Computed values

* Wulff-shaped particle of α-PbO2-type (Pbcn) TiO2, chemical potential of water -1.5 eV, referenced to the energy of a free H2O molecule at 0 K, from bulk and surface energies alone: LDA on r2SCAN+rVV10 geometries (remark: the same calculation in r2SCAN+rVV10 missed its lab check; probably wrong, as the bulk phases come out in the wrong order) equivalent sphere diameter above which it is more stable than the rutile (P42/mnm) phase (at that phase's density) 8.9 nm